Q: What does GW (G₀W₀@PBE) give for zincblende AlP (space group F4̄3m) (under uniaxial strain of +3% in the [001] direction)?
A: The computed smallest direct gap is 3.971 eV.
Experimentally, unstrained AlP (zincblende, F-43m) has a smallest direct gap of 3.63 eV (at zone centre, extrapolated to 0 K).

Q: What does WC give for LuMg₃ (space group Pm3̄m)?
A: The density of states within about 0.2 eV of the Fermi level is 0.798 states/eV per atom and the mean Fermi velocity is 5.240 10⁵ m/s.

Task: estimate the r²SCAN+rVV10 result for TiO₂ (space group P2₁/c) (fixed HfO₂ cell).
Answer: mean electron effective mass 1.26 electron masses
In experiments on unstrained TiO2 (anatase, I41/amd), the electron mass is 1 m_e (single crystal).

Q: What does DFT (PBE) give for spinel CdCr2S4 (space group Fd-3m) (spins ferromagnetic)?
A: The computed band gap is 0.32 eV.
In the lab, CdCr2S4 (spinel, Fd-3m) shows an optical gap of 1.57 eV (optical measurements).

Task: estimate the DFT (PBEsol) result for NaLiB2Cl8 (space group Amm2).
Answer: volume 23.1 Å³ per atom

Task: estimate the DFT (r2SCAN) result for VW (space group Cmmm) ((001)-plane biaxial strain: +2%).
Answer: density of states at the Fermi level 0.884 states/eV per atom and mean Fermi velocity 5.040 10⁵ m/s

Q: What does rSCAN give for ZrSn₂PtTe₈ (space group C2/m)?
A: The computed band gap is 0.00 eV.

Task: estimate the MACE-MPA-0 (machine-learned potential) result for Ti3CN2 (space group Immm).
Answer: bulk modulus 285 GPa

Task: estimate the DFT (r2SCAN) result for MoSi2-type Au₂Al.
Answer: lowest optical phonon at the zone centre (negative if imaginary) 86.28 cm⁻¹

Q: What does HSE06@PBE give for a two-dimensional (2D) nanosheet of Y₂Se₃?
A: The electron affinity is 4.20 eV.

Q: What does DFT (PBEsol) give for HfNbAs₄ (space group Cm)?
A: The density of states within about 0.2 eV of the Fermi level is 0.366 states/eV per atom.

Task: estimate the DFT (r2SCAN) result for FeCoPt₂ (space group Cmmm).
Answer: lattice constant a 5.418 Å, lattice constant b 29.77 Å, lattice constant c 2.707 Å, density 15.36 g/cm³, mean distance to the nearest neighbour 2.662 Å and shortest distance from Fe to its first shell of neighbours 2.667 Å